Simulation summary

r2SCAN-D4//ωB97X-D3(BJ) gives the gas-phase ion-pair formation e⁻ + CoCp(N2) → CoCp⁻ + N2⁺ + e⁻ (remark: not checked against measurements; a structure keeps a stray imaginary mode) a thermochemical onset at 0 K of 16.15 eV.
LC-ωPBE-D3(BJ)/SMD//B3LYP-D4 predicts that the aqueous cleavage of the Ge-O bond of GeH(GeH3)2-OH (a cluster model of germanium) by HF2⁻ (3 further explicit waters, etchant at 1 mol/L, an alternative to the lowest path found, associative path) (remark: this method missed its lab check; rough, as a constrained structure stands in for a saddle) has an activation free energy at 25 °C (largest rise from the reactants or any earlier minimum) of 52.8 kJ/mol.
rev-vdW-DF2 predicts that *SiH4 → *SiH3 + *H on NiSi2(111) (Si-terminated) has a length of the breaking Si-H bond in the transition state of 1.74 Å, an imaginary frequency of the transition state (magnitude, rigid slab) of 566 cm-1, a net Bader charge of the adsorbate at the transition state of -0.21 e and a zero-point energy contribution to the forward activation barrier of -0.07 eV.
rev-vdW-DF2 gives Co(tmeda)Cl2 adsorbed on Co/Si-terminated CoSi(100) precovered with 14.1 Si per nm² (1.56 nm² cell, tmeda: tetramethylethylenediamine) (remark: the surface itself rearranges; an adsorbed state may be short-lived) a net charge of the adsorbed species by Bader analysis of -0.75 e, an adsorption-induced work function shift Δφ of -1.07 eV and a top harmonic vibrational frequency of the adsorbed species of 3059 cm-1.
harmonic transition-state theory on RPBE//rev-vdW-DF2 gives the reaction Cu(dmap)* + H* → Cu* + Hdmap* on Cu(111) (Hdmap: 1-dimethylamino-2-propanol, dmap: 1-dimethylamino-2-propoxide) (remark: the saddle is only one stage's, and another may be higher; DFT didn't follow the whole path) a 200 °C forward rate constant per site at unit coverages, log10(k/s⁻¹) of 8.2, a 300 °C forward rate constant per site at unit coverages, log10(k/s⁻¹) of 9.2, a 400 °C forward rate constant per site at unit coverages, log10(k/s⁻¹) of 9.9 and a log10 of the reverse rate constant in s⁻¹ at 300 °C, per site at unit coverages of 12.4.
PBE0-D3(BJ)//ωB97X-D3(BJ) predicts that the gas-phase oxygen transfer Ru(dmbd)(CO)2 + N2O → RuO(dmbd)(CO)2 + N2 (dmbd: 2,3-dimethylbutadiene) (remark: the same calculation in ωB97M-V missed its lab check on activation energies; spin-contaminated; part of the path wasn't followed, so the barrier may be higher) has a H(TS) − ΣH(isolated reactants) at 298 K for the singlet path of 90.6 kJ/mol.
DFT-HSE06 predicts that the S_Si-V_Si associate in diamond cubic Si (#227) (charge -1, spin 1/2, about Cs symmetry, nucleus: Si with 4 Si at 2.36 to 2.38 Å, 6.24 Å from the atom with the most spin, mean of 2 alike) (remark: sensitive to the k-mesh) has a ∫(ρ↑ − ρ↓) dV over the atom's Voronoi cell of 0.016 electrons, a s contribution to the site's PAW-sphere spin magnetisation of 0.002 electrons, a p-orbital spin population in the atom's PAW sphere of 0.006 electrons and a Nd↑ − Nd↓ in the atom's PAW sphere of 0.001 electrons.
r2SCAN+rVV10 with HSE06 band edges gives Mg_Cd in wurtzite CdS (growth conditions chosen to minimise the dopant's formation energy, chemical potentials of -1.83 eV (Mg) and 0 eV (Cd) referenced to the elements) (remark: not checked against measurements) a formation energy in the +2 charge state with the Fermi level at the valence band maximum of 0.88 eV, a formation energy in the 0 charge state with the Fermi level at the valence band maximum of 0.12 eV and a formation energy ΔEf with the Fermi level at the center of the bandgap of 0.12 eV.
a collision-limit estimate on ωB97M-V//PBE0-D3(BJ) predicts that the gas-phase reaction NiBr2 → NiBr + Br (remark: not checked against measurements) has a log10 of the upper-bound first-order rate constant (s⁻¹) in the high-pressure limit at 200 °C of -15.3, a log10 of the upper-bound first-order rate constant (s⁻¹) in the high-pressure limit at 300 °C of -9.7 and a log10 of the upper-bound first-order rate constant (s⁻¹) in the high-pressure limit at 400 °C of -5.8.
TASK predicts that an N vacancy near the interface of Si3N4 on Si(001) (0.1 Å into the Si from interface 1, at a site bonded to 3 Si) (remark: one site in one model; shallow levels aren't counted) has a stable charge state q for EF = EV (Si) of 1 e and a stable charge state at the Si CBM of -1 e.
RPBE on rescaled r2SCAN geometries predicts that V_Ti^0 in tetragonal TiAl (#123) (Ti chemical potential set to that of the pure element) (remark: not checked against measurements; run without spin, though r2SCAN would give the crystal moments) has a defect formation enthalpy ΔHf of 1.80 eV.
r2SCAN+rVV10//rev-vdW-DF2 gives the conversion of adsorbed CHCHCCHO and adsorbed oxygen into adsorbed CHCHCCO and adsorbed OH on Ru(10-15) (remark: the same calculation in rev-vdW-DF2 missed its lab check) an activation barrier with respect to the separately adsorbed reactants of 1.96 eV.
rev-vdW-DF2 on r2SCAN+rVV10 geometries predicts that the reaction Si-O + H2O → Si-OH + H-O of one molecule with one Si-O bond in amorphous HfSiO4 (at one 1.68 Å bond picked for a low product, with the attacked Si bonded to 4 O, and the leaving O to 2 Si at an angle of 130° to the bond) (remark: the same calculation in r2SCAN+rVV10 missed its lab check on reaction energies; a learned potential made the glass; other bonds change too; the search is unsure in glasses with a metal) has a ΔrE relative to the infinitely separated molecule and glass, negative if exoergic of -0.80 eV.
harmonic transition-state theory on optB88-vdW//rev-vdW-DF2 predicts that the elementary step Al(acac)(N(CH3)2)2* → Al(N(CH3)2)2* + acac* over RhAl(110) with mixed Al/Rh termination (acac: acetylacetonate) (remark: the same calculation in rev-vdW-DF2 missed its lab check on barriers; the saddle has no imaginary mode on a rigid slab; the barrier may be too low, as DFT didn't follow the whole path; a much lower path may exist) has a log10 of the forward rate constant in s⁻¹ at 200 °C of 0.1, a log10 of the forward rate constant in s⁻¹ at 300 °C of 2.7, a log10 of the forward rate constant in s⁻¹ at 400 °C of 4.5, a log10 of the reverse rate constant in s⁻¹ at 300 °C, per site at unit coverages of 5.1 and a base-10 logarithm of the reactive sticking coefficient at 300 °C of -0.2.
r2SCAN+rVV10 on r2SCAN geometries gives an extra Cu atom in porous OSG (SiCOH) with CH3:Si = 2:3 (in the 0 charge state, mean over the most stable site of each cell) (remark: not checked against measurements; the glass is a bond-switching model) an E_sol vs. bulk Cu of 3.53 eV and an insertion energy relative to an isolated Cu atom of -0.61 eV.
B3LYP-D4/C-PCM with no outer waters gives [WO(C4H4O6)(OH)2(H2O)] in water (distorted octahedral, singlet, ligand bound by 1 alcohol O and 1 carboxyl O, protonated at alcohol O and carboxyl O; ligand, in any protonation state: L-tartrate) a bond length from W to the ligand's alcohol O of 1.935 Å, a bond length r(W–O) to the ligand's carboxyl group of 2.061 Å, a d(W–O_oxo) of 1.713 Å, a shortest bond distance r(W–OH) of 1.889 Å, a d_max(W–OH) of 1.899 Å and a d(W–OH2) of 2.360 Å.